Crystal	Symmetry	System	Functional	Remark	Result
Bi3InTa4O16	P2, No. 3	-	HSE06	-	calculated smallest direct band-gap energy Eg,dir 4.27 eV; density ρ 8.82 g/cc; E_hull (compound itself excluded from the hull) 55 meV atom⁻¹
KSn3As3	Pnma, No. 62	-	r²SCAN+rVV10	-	ΔHf -0.32 eV per atom
Co5Al6	P-3m1	-	r²SCAN	-	bulk elastic modulus 151 GPa
Co4Be3B	P4/mmm, No. 123	-	r²SCAN	the magnetic order is undecided	net spin moment 0.00 μ_B/atom
double perovskite Ca2ScNbO6	-	temperature: 300	r²SCAN	-	lattice thermal conductivity along [001] at room temperature obtained by solving the BTE with r2SCAN force constants 4.98 W m⁻¹ K⁻¹
Cd(NH2)I	Pmma, No. 51	-	HSE06	-	calculated Eg 3.42 eV
Sc2Ru12P7	P-6, No. 174	-	isotropic Eliashberg theory in PBEsol	-	superconducting transition temperature from isotropic Eliashberg theory 0.8 K
CuGe2As3	Cc, No. 9	-	r²SCAN	-	blueshift of the highest-frequency Raman-active mode under 1% linear compression 11.0 1/cm